{"formula": "Hf2Zr2NbO10", "sg": "R-3m", "xc": "AM05", "remark": "doubtful", "N(E) within ~0.4 eV of EF [states/eV per atom]": 0.266}